Simulation summary

[r²SCAN] Co2OS (R-3m), spins ferromagnetic: density of states within about 0.4 eV of the Fermi level = 0.730 states/eV per atom, spin polarisation near the Fermi level = -46.04 %, largest spin moment on one atom = 1.610 μB